First-principles data

Rh4SnTe3 (rhodium tin telluride) in P63/mmc; r²SCAN; formation energy from the elements -0.4 eV per atom
ditungsten pentoxide in Cm; r2SCAN+U; formation energy from the elements -2.0 eV per atom [experiment: W2O5 (phase not stated): formation enthalpy -337.9 kcal/mol (298 K)]
Sr2MnN3 in Cmcm; r²SCAN; formation energy from the elements -0.8 eV per atom
Tc9Ge (technetium germanide) in Amm2; r²SCAN; formation energy from the elements 0.0 eV per atom
NiRh2Sb3 (nickel rhodium antimonide) in C2/m; r2SCAN+rVV10; formation energy from the elements -0.4 eV per atom
ZrV2O6 (zirconium vanadium oxide) in C2/m; r2SCAN+U; formation energy from the elements -2.9 eV per atom
Al2ZnSiO6 in Imma; r²SCAN; formation energy from the elements -2.9 eV per atom
CrSn2O6 (chromium tin oxide) in Pmn21; r2SCAN+U+rVV10; formation energy from the elements -2.0 eV per atom
intermetallic ReFe4 in I4/mmm; r²SCAN; formation energy from the elements 0.0 eV per atom
Au2Sc2SnS4 (gold scandium tin sulfide) in Pm; r2SCAN+rVV10; formation energy from the elements -1.3 eV per atom
ZnRh2SnO6 (zinc rhodium tin oxide) in R3; r2SCAN+rVV10; formation energy from the elements -1.3 eV per atom
LiSc4AlO8 in P63mc, no spin; r2SCAN+U; formation energy from the elements -3.6 eV per atom
NbV3O8 (niobium vanadium oxide) in C2; r2SCAN+U; formation energy from the elements -2.6 eV per atom
AsF in P21; r2SCAN+rVV10; formation energy from the elements -1.5 eV per atom
Mn2BeSi3 (manganese beryllium silicide) in P4mm; r²SCAN; formation energy from the elements -0.3 eV per atom
PdHf2O6 (palladium hafnium oxide) in C2/c; r²SCAN; formation energy from the elements -2.6 eV per atom
Ta3BC2 in I41/amd; r²SCAN; formation energy from the elements -0.8 eV per atom
MnThN3 (manganese thorium nitride) in Pm-3m; r²SCAN; formation energy from the elements -0.9 eV per atom
CoZn2In in P42/mnm; r²SCAN; formation energy from the elements 0.0 eV per atom
InAl3N4 in Pmn21; r²SCAN; formation energy from the elements -1.2 eV per atom
ThFe2GaC (thorium iron gallium carbide) in Cmcm; r²SCAN; formation energy from the elements -0.3 eV per atom
InTiO (indium titanium oxide) in P-1; r²SCAN; formation energy from the elements -1.8 eV per atom
Sc5Pd2H6 in I4/mmm; r²SCAN; formation energy from the elements -0.8 eV per atom
Ag3RuCl6 (silver ruthenium chloride) in P-1; r2SCAN+rVV10; formation energy from the elements -0.7 eV per atom
Sc2Mn2Lu2Tl3NaS10 in P3m1; r²SCAN; formation energy from the elements -1.6 eV per atom
BaIn2BiSb (barium indium bismuth antimonide) in P21/m; r2SCAN+rVV10; formation energy from the elements -0.6 eV per atom
Mn2PdBi2 in C2/m; r2SCAN+rVV10; formation energy from the elements 0.0 eV per atom
Ti2Te3 (titanium telluride) in Pbcn; r2SCAN+rVV10; formation energy from the elements -0.8 eV per atom
Fe7Ni2Mg3O15F in R3m; r²SCAN; formation energy from the elements -1.9 eV per atom
Ga8GeAs6Te in F-43m; r²SCAN; formation energy from the elements -0.4 eV per atom
YMnC (yttrium manganese carbide) in Pnma; GGA-PBEsol; formation energy from the elements -0.2 eV per atom
Tl4Os3TaO12 (thallium osmium tantalum oxide) in C2; r2SCAN+rVV10; formation energy from the elements -1.4 eV per atom